## 1T-hafnium disulfide, atomically thin sheet, 1 layer
HSE results
calculated minimum direct band gap: 3.017 eV

## rhombohedral Ga$_2$S$_3$ (gallium(III) sulfide) [No. 167]
DFT-LDA results
Hill-averaged shear modulus G$_H$: 33.93 GPa
VRH Young's modulus: 91.60 GPa
second-order elastic constant C$_{11}$: 166.3 GPa
second-order elastic constant C$_{12}$: 89.62 GPa
second-order elastic constant C$_{13}$: 59.28 GPa
second-order elastic constant C$_{33}$: 168.4 GPa

## MnP-type vanadium monosulfide, (100) surface plane, 5.8 Å film
GGA-PBE results
EA: 4.92 eV

## Al2AsP [Cm]
GGA-PBEsol results
remark: doubtful
m$_e$*: 0.38 mₑ

## cubic Ta (tantalum) [No. 229], (111) surface plane, 9.6 Å film
ADP (force field) results
surface energy per unit area: 3.23 J/m^2
experimental value: Ta (Im-3m): mean surface energy 2.5 J/m² (at the melting point)

## zincblende scandium nitride [No. 216], Al$_{Sc}$ center, 1 in 16
r²SCAN results
calculated widest band gap in the vicinity of the Fermi level: 2.714 eV
calculated occupied-unoccupied gap: 2.714 eV
experimental value: undoped ScN (Fm-3m): band gap 0.9 eV

## monoclinic BiSb$_3$Se$_3$Te$_3$ [No. 8], atomically thin sheet, 1 layer
PBE+D3(BJ) results
E$_f$: -0.13 eV/atom

## triclinic Si$_9$Ge$_3$N$_{16}$ [No. 1], neutral Ge$_{Si}$ center (site 9 of 9), 28-atom cell
PBE0@PBE results
calculated widest band gap in the vicinity of the Fermi level: 5.943 eV
calculated occupied-unoccupied gap: 5.943 eV